First-principles data

| Compound | Space group | System | Theory | Remark | Result |
|---|---|---|---|---|---|
| yttrium bismuth oxide (Y2BiO2) | I4/mmm | +4.5% uniaxial strain along [100], other dimensions held | r2SCAN+SOC | doubtful | strain energy 14.93 meV atom⁻¹ |
| hafnium trisulphide (HfS3) | P21/m | +3.6% shear strain between [100] and [010] | r2SCAN+D3(BJ) | - | strain energy 3.113 meV atom⁻¹; shear component of the stress tensor 1.359 GPa |
| K2NiF4-type calcium orthosilicate | I4/mmm | +1.6% uniaxial strain along [110] | rigid-ion Morse (force field) | - | strain energy 2.128 meV atom⁻¹; σ_uniaxial (tensile > 0) 3.761 GPa |
| LiC2HO2 | P-1 | +3% uniaxial strain along [100] | PET-MAD-S 1.6 (machine-learned potential) | - | strain energy 1.036 meV atom⁻¹; σ_uniaxial (tensile > 0) 1.104 GPa |